Calculated properties

[r2SCAN shifted to the HSE06 gap] sodium lithium gold oxide NaLi₂AuO₂ (Pnnm, no. 58): direct-transition absorption onset at α = 1 × 10⁴ cm⁻¹ = 4.17 eV, calculated energy difference ΔE (absorption onset minus band gap) = 0.56 eV, direct-transition absorption onset at α = 10 × 10⁴ cm⁻¹ = 4.37 eV, α_dir(589 nm) = 0.00 per μm, maximum theoretical PV efficiency for a 0.5-micrometer-thick absorber (direct absorption only) = 0.0 %
[r2SCAN+rVV10 shifted to the HSE06 gap] Zn₂O₂F₄ (Cm, no. 8): direct-transition absorption onset at α = 1 × 10⁴ cm⁻¹ = 4.77 eV, calculated energy difference ΔE (absorption onset minus band gap) = 0.21 eV, direct-transition absorption onset at α = 10 × 10⁴ cm⁻¹ = 5.13 eV, α_dir(589 nm) = 0.00 per μm, maximum theoretical PV efficiency for a 0.5-micrometer-thick absorber (direct absorption only) = 0.0 %
[r2SCAN+rVV10 shifted to the HSE06 gap] potassium cerium holmium sulfide K₃Ce₂HoS₆ (C2/m, no. 12) (remark: 4f levels left out): direct-transition absorption onset at α = 1 × 10⁴ cm⁻¹ = 3.08 eV, calculated energy difference ΔE (absorption onset minus band gap) = 0.06 eV, direct-transition absorption onset at α = 10 × 10⁴ cm⁻¹ = 5.44 eV, α_dir(589 nm) = 0.00 per μm, maximum theoretical PV efficiency for a 0.5-micrometer-thick absorber (direct absorption only) = 3.1 %
[r2SCAN shifted to the HSE06 gap+SOC] PbBa₃Cl₄F₄ (P4mm, no. 99): direct-transition absorption onset at α = 1 × 10⁴ cm⁻¹ = 4.90 eV, calculated energy difference ΔE (absorption onset minus band gap) = 0.00 eV, direct-transition absorption onset at α = 10 × 10⁴ cm⁻¹ = 4.99 eV, α_dir(589 nm) = 0.00 per μm, maximum theoretical PV efficiency for a 0.5-micrometer-thick absorber (direct absorption only) = 0.0 %
[r2SCAN shifted to the HSE06 gap+SOC] barium magnesium protactinium oxide Ba₃MgPa₂O₉ (P-3m1, no. 164): direct-transition absorption onset at α = 1 × 10⁴ cm⁻¹ = 5.31 eV, calculated energy difference ΔE (absorption onset minus band gap) = 0.60 eV, direct-transition absorption onset at α = 10 × 10⁴ cm⁻¹ = 6.04 eV, α_dir(589 nm) = 0.00 per μm, maximum theoretical PV efficiency for a 0.5-micrometer-thick absorber (direct absorption only) = 0.0 %
[r2SCAN+rVV10 shifted to the HSE06 gap] BeN₂H₆Cl₂ (P2₁/c, no. 14): direct-transition absorption onset at α = 1 × 10⁴ cm⁻¹ = 6.91 eV, calculated energy difference ΔE (absorption onset minus band gap) = 0.04 eV, direct-transition absorption onset at α = 10 × 10⁴ cm⁻¹ = 7.67 eV, α_dir(589 nm) = 0.00 per μm, maximum theoretical PV efficiency for a 0.5-micrometer-thick absorber (direct absorption only) = 0.0 %
[r2SCAN shifted to the HSE06 gap] BaV2SiO8 (P-3): direct-transition absorption onset at α = 1 × 10⁴ cm⁻¹ = 4.97 eV, calculated energy difference ΔE (absorption onset minus band gap) = 0.11 eV, direct-transition absorption onset at α = 10 × 10⁴ cm⁻¹ = 5.07 eV, α_dir(589 nm) = 0.00 per μm, maximum theoretical PV efficiency for a 0.5-micrometer-thick absorber (direct absorption only) = 0.0 %
[r2SCAN shifted to the HSE06 gap] CdLa₂O₂Se₂ (P4₂/nmc, no. 137): direct-transition absorption onset at α = 1 × 10⁴ cm⁻¹ = 3.08 eV, calculated energy difference ΔE (absorption onset minus band gap) = 0.05 eV, direct-transition absorption onset at α = 10 × 10⁴ cm⁻¹ = 3.70 eV, α_dir(589 nm) = 0.00 per μm, maximum theoretical PV efficiency for a 0.5-micrometer-thick absorber (direct absorption only) = 3.6 %
[r2SCAN+rVV10 shifted to the HSE06 gap] rubidium lithium plutonium bromide RbLiPuBr₅ (C2/c, no. 15): direct-transition absorption onset at α = 1 × 10⁴ cm⁻¹ = 3.64 eV, calculated energy difference ΔE (absorption onset minus band gap) = 0.31 eV, direct-transition absorption onset at α = 10 × 10⁴ cm⁻¹ = 5.95 eV, α_dir(589 nm) = 0.00 per μm, maximum theoretical PV efficiency for a 0.5-micrometer-thick absorber (direct absorption only) = 0.9 %
[r2SCAN+rVV10 shifted to the HSE06 gap] C₁₅H₁₉NO₄ (P-1, no. 2): direct-transition absorption onset at α = 1 × 10⁴ cm⁻¹ = 4.42 eV, calculated energy difference ΔE (absorption onset minus band gap) = 0.08 eV, direct-transition absorption onset at α = 10 × 10⁴ cm⁻¹ = 4.54 eV, α_dir(589 nm) = 0.00 per μm, maximum theoretical PV efficiency for a 0.5-micrometer-thick absorber (direct absorption only) = 0.0 %
[r2SCAN+rVV10 shifted to the HSE06 gap] potassium platinum bromide K₂PtBr₄ (P4/mmm, no. 123): direct-transition absorption onset at α = 1 × 10⁴ cm⁻¹ = 4.45 eV, calculated energy difference ΔE (absorption onset minus band gap) = 1.70 eV, direct-transition absorption onset at α = 10 × 10⁴ cm⁻¹ = 4.67 eV, α_dir(589 nm) = 0.00 per μm, maximum theoretical PV efficiency for a 0.5-micrometer-thick absorber (direct absorption only) = 0.4 %
[r2SCAN shifted to the HSE06 gap] KYbB₄H₁₆ (C2/c, no. 15): direct-transition absorption onset at α = 1 × 10⁴ cm⁻¹ = 4.37 eV, calculated energy difference ΔE (absorption onset minus band gap) = 0.01 eV, direct-transition absorption onset at α = 10 × 10⁴ cm⁻¹ = 5.66 eV, α_dir(589 nm) = 0.00 per μm, maximum theoretical PV efficiency for a 0.5-micrometer-thick absorber (direct absorption only) = 0.0 %
[r2SCAN shifted to the HSE06 gap] sodium gold fluoride NaAuF₄ (I4/mcm, no. 140): direct-transition absorption onset at α = 1 × 10⁴ cm⁻¹ = 4.60 eV, calculated energy difference ΔE (absorption onset minus band gap) = 0.36 eV, direct-transition absorption onset at α = 10 × 10⁴ cm⁻¹ = 6.37 eV, α_dir(589 nm) = 0.00 per μm, maximum theoretical PV efficiency for a 0.5-micrometer-thick absorber (direct absorption only) = 0.0 %
[r2SCAN+rVV10 shifted to the HSE06 gap] Cs₂SiTe₂S (C2/m, no. 12): direct-transition absorption onset at α = 1 × 10⁴ cm⁻¹ = 3.16 eV, calculated energy difference ΔE (absorption onset minus band gap) = 0.31 eV, direct-transition absorption onset at α = 10 × 10⁴ cm⁻¹ = 3.48 eV, α_dir(589 nm) = 0.00 per μm, maximum theoretical PV efficiency for a 0.5-micrometer-thick absorber (direct absorption only) = 3.0 %
[r2SCAN+U+rVV10 shifted to the HSE06 gap] NaTl3Fe2Cl8 (C2): direct-transition absorption onset at α = 1 × 10⁴ cm⁻¹ = 3.77 eV, calculated energy difference ΔE (absorption onset minus band gap) = 0.01 eV, direct-transition absorption onset at α = 10 × 10⁴ cm⁻¹ = 5.17 eV, α_dir(589 nm) = 0.00 per μm, maximum theoretical PV efficiency for a 0.5-micrometer-thick absorber (direct absorption only) = 0.3 %
[r2SCAN+rVV10 shifted to the HSE06 gap] C11H19ClNNbOSi (P-1): direct-transition absorption onset at α = 1 × 10⁴ cm⁻¹ = 4.15 eV, calculated energy difference ΔE (absorption onset minus band gap) = 0.01 eV, direct-transition absorption onset at α = 10 × 10⁴ cm⁻¹ = 4.94 eV, α_dir(589 nm) = 0.00 per μm, maximum theoretical PV efficiency for a 0.5-micrometer-thick absorber (direct absorption only) = 0.0 %
[r2SCAN shifted to the HSE06 gap] SbP₂O₆F (C2/c, no. 15): direct-transition absorption onset at α = 1 × 10⁴ cm⁻¹ = 5.35 eV, calculated energy difference ΔE (absorption onset minus band gap) = 0.01 eV, direct-transition absorption onset at α = 10 × 10⁴ cm⁻¹ = 5.36 eV, α_dir(589 nm) = 0.00 per μm, maximum theoretical PV efficiency for a 0.5-micrometer-thick absorber (direct absorption only) = 0.0 %
[r2SCAN shifted to the HSE06 gap] barium bismuth vanadium oxide Ba₂BiV₃O₁₁ (P2₁/c, no. 14): direct-transition absorption onset at α = 1 × 10⁴ cm⁻¹ = 4.53 eV, calculated energy difference ΔE (absorption onset minus band gap) = 0.03 eV, direct-transition absorption onset at α = 10 × 10⁴ cm⁻¹ = 4.61 eV, α_dir(589 nm) = 0.00 per μm, maximum theoretical PV efficiency for a 0.5-micrometer-thick absorber (direct absorption only) = 0.0 %
[r2SCAN shifted to the HSE06 gap] SnLi₂P₂O₇ (P-1, no. 2): direct-transition absorption onset at α = 1 × 10⁴ cm⁻¹ = 5.46 eV, calculated energy difference ΔE (absorption onset minus band gap) = 0.11 eV, direct-transition absorption onset at α = 10 × 10⁴ cm⁻¹ = 5.72 eV, α_dir(589 nm) = 0.00 per μm, maximum theoretical PV efficiency for a 0.5-micrometer-thick absorber (direct absorption only) = 0.0 %
[r2SCAN+U shifted to the HSE06 gap] langasite-type Ba₃Co₃TeO₁₄P₂: direct-transition absorption onset at α = 1 × 10⁴ cm⁻¹ = 4.77 eV, calculated energy difference ΔE (absorption onset minus band gap) = 0.55 eV, direct-transition absorption onset at α = 10 × 10⁴ cm⁻¹ = 5.10 eV, α_dir(589 nm) = 0.00 per μm, maximum theoretical PV efficiency for a 0.5-micrometer-thick absorber (direct absorption only) = 0.0 %
[r2SCAN+U+rVV10 shifted to the HSE06 gap] thallium strontium iron bromide Tl₂SrFeBr₆ (P-1, no. 2): direct-transition absorption onset at α = 1 × 10⁴ cm⁻¹ = 4.17 eV, calculated energy difference ΔE (absorption onset minus band gap) = 0.40 eV, direct-transition absorption onset at α = 10 × 10⁴ cm⁻¹ = 4.69 eV, α_dir(589 nm) = 0.00 per μm, maximum theoretical PV efficiency for a 0.5-micrometer-thick absorber (direct absorption only) = 0.1 %
[r2SCAN shifted to the HSE06 gap] LiBi(BO3)2 (R-3): direct-transition absorption onset at α = 1 × 10⁴ cm⁻¹ = 3.52 eV, calculated energy difference ΔE (absorption onset minus band gap) = 0.34 eV, direct-transition absorption onset at α = 10 × 10⁴ cm⁻¹ = 3.77 eV, α_dir(589 nm) = 0.00 per μm, maximum theoretical PV efficiency for a 0.5-micrometer-thick absorber (direct absorption only) = 1.0 %
[r2SCAN shifted to the HSE06 gap] yttrium iridium fluoride YIrF₆ (R-3, no. 148): direct-transition absorption onset at α = 1 × 10⁴ cm⁻¹ = 4.63 eV, calculated energy difference ΔE (absorption onset minus band gap) = 0.13 eV, direct-transition absorption onset at α = 10 × 10⁴ cm⁻¹ = 7.20 eV, α_dir(589 nm) = 0.00 per μm, maximum theoretical PV efficiency for a 0.5-micrometer-thick absorber (direct absorption only) = 0.0 %
[r2SCAN+rVV10 shifted to the HSE06 gap] sodium yttrium magnesium chloride NaYMgCl₆ (P-31c, no. 163): direct-transition absorption onset at α = 1 × 10⁴ cm⁻¹ = 6.52 eV, calculated energy difference ΔE (absorption onset minus band gap) = 0.14 eV, direct-transition absorption onset at α = 10 × 10⁴ cm⁻¹ = 6.72 eV, α_dir(589 nm) = 0.00 per μm, maximum theoretical PV efficiency for a 0.5-micrometer-thick absorber (direct absorption only) = 0.0 %